Simulation summary

crystal	system	method	calculated band gap (at the transition state) [eV]
HfO2:Sc (Pca2₁, 6.25% cation-site substitution, 1.56% of O sites vacant for charge balance)	-1% biaxially strained (111) film, disorder represented by a single Hf30Sc2O63 SQS, concerted polarization flip, polar and spacer layers exchanging roles	HSE06 on r2SCAN+rVV10 geometries	5.6